- CuGaGeS4 in I-4, tetragonal: r2SCAN magnitude of the Ga quadrupole coupling constant 1.28 MHz, highest ν_NQR(Ga) 0.640 MHz, EFG tensor eigenvalue Vzz for Ge -0.27 ×10²¹ V/m², EFG asymmetry parameter η at the Ge site 0.00, magnitude of the Ge quadrupole coupling constant 1.29 MHz, highest ν_NQR(Ge) 0.215 MHz
- ScIn2Al in P4/mmm, tetragonal: r2SCAN (remark: metallic, and in good metals electrons carry most of the heat) electron thermal conductivity ke at 300 K (WF law) 60 W m-1 K-1, ratio of bulk modulus to shear modulus 1.82, longitudinal wave velocity 4.56 km/s, transverse sound velocity 2.57 km/s, Debye velocity 2.86 km/s, characteristic Debye temperature Θ 310 K, minimum phonon thermal conductivity 0.72 W m-1 K-1